First-principles data

## TaRuCo [P63/mmc, hexagonal], 6 GPa
DFT (r2SCAN) results
density of states within about 0.2 eV of the Fermi level: 0.594 states/eV per atom

## Ta3NbAs4S4 [Pm, monoclinic]
DFT (PBEsol) results
calculated band gap: 0.00 eV

## Cd2SSe [Pmc21, orthorhombic]
DFT (r2SCAN) results
volume: 27.1 Å³/atom

## Cd5HgS2Te4 [P3m1, trigonal]
PET-OMat-S (machine-learned potential) results
elastic constant C44: 12.12 GPa
Poisson's ratio (Hill average): 0.341
longitudinal speed of sound in a polycrystal: 3.152 km/s
transverse speed of sound in a polycrystal: 1.548 km/s
elastic Debye temperature: 161.5 K